Within r²SCAN+rVV10 shifted to the HSE06 gap, Li2HgBr4 (I-4) is found to have a direct absorption edge (α = 1 μm⁻¹) of 3.62 eV, a computed absorption onset relative to the band gap of 0.02 eV, a direct absorption edge (α = 10 μm⁻¹) of 4.11 eV, a direct contribution to the absorption coefficient at 589 nm of 0.00 per μm and an ideal solar cell efficiency for a 0.5 μm thick absorber with direct absorption only of 0.8 %. Rb4U3PuO12 (I4/mmm) was studied in r²SCAN+U shifted to the HSE06 gap, where its direct absorption edge (α = 1 μm⁻¹) equals 3.15 eV, its computed absorption onset relative to the band gap equals 0.31 eV, its direct absorption edge (α = 10 μm⁻¹) equals 4.45 eV, its direct contribution to the absorption coefficient at 589 nm equals 0.00 per μm and its ideal solar cell efficiency for a 0.5 μm thick absorber with direct absorption only equals 2.7 %. TlMn2SbCl8 (C2/m) was studied in r²SCAN+U+rVV10 shifted to the HSE06 gap, where its direct absorption edge (α = 1 μm⁻¹) equals 3.57 eV, its computed absorption onset relative to the band gap equals 0.36 eV, its direct absorption edge (α = 10 μm⁻¹) equals 3.87 eV, its direct contribution to the absorption coefficient at 589 nm equals 0.00 per μm and its ideal solar cell efficiency for a 0.5 μm thick absorber with direct absorption only equals 1.4 %. AgSbF6 (P-31c) was studied in r²SCAN shifted to the HSE06 gap, where its direct absorption edge (α = 1 μm⁻¹) equals 4.12 eV, its computed absorption onset relative to the band gap equals 0.33 eV, its direct absorption edge (α = 10 μm⁻¹) equals 5.24 eV, its direct contribution to the absorption coefficient at 589 nm equals 0.00 per μm and its ideal solar cell efficiency for a 0.5 μm thick absorber with direct absorption only equals 0.0 %.